DFT results

zinc-blende GaP, antisite P on the Ga sublattice, charge +1, spin 1/2, about C3v symmetry, nucleus: P with 4 P at 2.25 to 2.57 Å, part of the defect, 2.57 Å from the atom with the most spin by r2SCAN on HSE06 geometries (remark: the isotropic part lacks core polarization) -> isotropic ³¹P hyperfine coupling constant 2302 MHz, ³¹P anisotropic hyperfine coupling constant b (A∥ = a + 2b) 25.6 MHz
zinc-blende InP in F-43m, N on P's site next to P on In's site, charge +1, spin 1/2, about C3v symmetry, nucleus: P with 4 In at 2.55 to 2.56 Å, 3.71 Å from the atom with the most spin, mean of 3 alike by PBEsol on HSE06 geometries (remark: this charge is never the stable one; the isotropic part lacks core polarization; in a test radical the isotropic part was over 25% off the all-electron value) -> isotropic ³¹P hyperfine coupling constant 6.29 MHz, ³¹P anisotropic hyperfine coupling constant b (A∥ = a + 2b) 10.7 MHz